{"formula": "orthorhombic BaH2TeO2F4", "sg": "Pmn2_1", "xc": "DFT (r2SCAN)", "avg. Bader charge (Ba) [e]": 1.75, "avg. Bader charge (H) [e]": 0.63, "avg. Bader charge (Te) [e]": 2.63, "avg. Bader charge (O) [e]": -1.25, "avg. Bader charge (F) [e]": -0.78}
{"formula": "orthorhombic Rb2Mg3S4", "sg": "Ibam", "xc": "r2SCAN+rVV10 shifted to the HSE06 gap", "a-axis refractive index at 589 nm": 1.98, "real part of the refractive index for E ∥ b at 589 nm": 1.97, "refractive index n in the crystallographic c direction at λ = 589 nm": 1.97}
{"formula": "tetragonal ScPd3In2", "sg": "P4/mmm", "xc": "DFT (r2SCAN)", "electron occupation of the 5p subshell per indium atom": 2.1, "occupied In 5p band centre relative to EF [eV]": -3.66}
{"formula": "tetragonal LaNiRhAsP", "sg": "P4/nmm", "xc": "DFT (r2SCAN)", "total magnetic moment per atom [μB/atom]": 0.00}
{"formula": "GaAl3N4", "sg": "Cm", "xc": "DFT (r2SCAN)", "effective mass of electrons at an angle of 31° to the normal of the ab plane [m₀]": 0.28, "electron effective mass along the b axis [m₀]": 0.29, "electron effective mass along a direction 31° from [100] [m₀]": 0.30}
{"formula": "orthorhombic Hf2Rh5Ir", "sg": "Pbam", "xc": "DFT (r2SCAN)", "nearest-neighbour bond length d(Hf–Rh) [angstrom]": 2.76, "nearest-neighbour bond length d(Rh–Ir) [angstrom]": 2.76, "shortest Rh–Rh distance [angstrom]": 2.77}
{"formula": "tetragonal Sr2NiTaO6", "sg": "I4/m", "xc": "r2SCAN+U", "total magnetic moment per atom [μB/atom]": 0.00}
{"formula": "K2FePuO6", "sg": "Fm-3m", "xc": "r2SCAN+U", "total magnetic moment per atom [μB/atom]": 0.60}
{"formula": "NdSbTe", "sg": "P4/nmm", "xc": "r2SCAN+rVV10", "density of electronic states at εF [per eV per atom]": 0.19}
{"formula": "tetragonal YAuBi2", "sg": "P4/nmm", "xc": "r2SCAN+rVV10", "imaginary part of the interband dielectric function at 3 eV": 13, "imaginary part of the interband dielectric function at 5 eV": 6.8}
{"formula": "rhombohedral Zr2AgAl3", "sg": "R-3m", "xc": "DFT (r2SCAN)", "Zr 4d partial density of states at the Fermi level per eV per Zr atom": 1.03, "Ag 4d partial density of states at the Fermi level per eV per Ag atom": 0.073, "Al 3p partial density of states at the Fermi level per eV per Al atom": 0.18}
{"formula": "trigonal ordered Rb0.5K1.5CdH4", "sg": "P-3m1", "xc": "DFT (r2SCAN)", "electron occupation of the 4p subshell per rubidium atom": 6.0, "rubidium 4p band centre (filled states only, valence band top at zero) [eV]": -10.23, "electron occupation of the 3p subshell per potassium atom": 6.0, "potassium 3p band centre (filled states only, valence band top at zero) [eV]": -13.19, "electron occupation of the 4d subshell per cadmium atom": 10, "cadmium 4d band centre (filled states only, valence band top at zero) [eV]": -6.72}
{"formula": "tetragonal Sr2Au7In", "sg": "P-4m2", "xc": "DFT (r2SCAN)", "shortest Au–Au distance [angstrom]": 2.68, "nearest-neighbour bond length d(Au–In) [angstrom]": 2.84, "nearest-neighbour bond length d(Sr–Au) [angstrom]": 3.24}
{"formula": "C12H16Br2CuN4O2", "sg": "P-1", "xc": "r2SCAN+rVV10", "shear modulus [GPa]": 6.0, "elastic modulus [GPa]": 15.6, "Poisson's ratio σ": 0.30, "calculated density [g/cm^3]": 2.11, "bulk modulus (K) [GPa]": 12.5, "universal anisotropic index": 1.4}
{"formula": "Sr3PbBr8", "sg": "C222", "xc": "hybrid DFT (HSE06)", "calculated minimum direct band gap [eV]": 5.06, "calculated band gap with SOC [eV]": 4.12, "calculated spin-orbit-corrected direct band-gap energy [eV]": 4.24}
{"formula": "orthorhombic SrYRh6B4", "sg": "Pmmm", "xc": "DFT (r2SCAN)", "nearest-neighbour bond length d(Rh–B) [angstrom]": 2.17, "shortest Sr–Sr distance [angstrom]": 2.95, "shortest Y–Y distance [angstrom]": 2.95}